Computed values

With PET-OMat-S (machine-learned potential), we obtain for the (100) facet of tetragonal Rb2PdH2 in No. 139 (10.6 Å thick) an E_surf of 0.38 J m⁻².

Calculations on the (010) surface of TlHfS2F in P21/m (12.7 Å film) with HSE06 yield an E_surf of 0.45 J m⁻².

With PET-MAD-S 1.6 (machine-learned potential), we obtain for the (100) facet of tetragonal Rh3Pt in No. 139 (5.7 Å thick) an E_surf of 2.51 J m⁻².

Calculations on the (001) facet of monoclinic Ag4Al7 in No. 12 (13.1 Å thick) with HSE06 (remark: doubtful: it includes the strain energy of another functional's geometry) yield an E_surf of 1.04 J m⁻².

Calculations on the (11-20) facet of rhombohedral NiCu3Al3 in No. 160 (6.7 Å thick) with HSEsol (remark: doubtful: it includes the strain energy of another functional's geometry) yield an E_surf of 1.55 J m⁻².

With r2SCAN, we obtain for the (100) surface of Ta2VSi2 in P4/mbm (6.4 Å film) an E_surf of 2.83 J m⁻².

With LDA, we obtain for the (001) surface of Nb2Mo in I4/mmm (4.9 Å film) (remark: doubtful: it includes the strain energy of another functional's geometry) an E_surf of 2.78 J m⁻².

With N12, we obtain for the (100) facet of tetragonal WMo in No. 129 (8.9 Å thick) (remark: doubtful: it includes the strain energy of another functional's geometry) an E_surf of 3.37 J m⁻².

Calculations on the (110) facet of monoclinic V3WCr in No. 12 (8.7 Å thick) with HISS (remark: doubtful: it includes the strain energy of another functional's geometry) yield an E_surf of 3.26 J m⁻².

Calculations on the (11-20) facet of trigonal RaAs2O6 in No. 162 (9.9 Å thick) with HISS+SOC (remark: doubtful: it includes the strain energy of another functional's geometry) yield an E_surf of 0.62 J m⁻².

With PBEsol, we obtain for the (100) facet of tetragonal Y5InSe4 in No. 87 (9.2 Å thick) an E_surf of 0.87 J m⁻².

Calculations on the (010) facet of monoclinic CsHgBrI2 in No. 11 (10.1 Å thick) with LDA (remark: doubtful: it includes the strain energy of another functional's geometry) yield an E_surf of 0.10 J m⁻².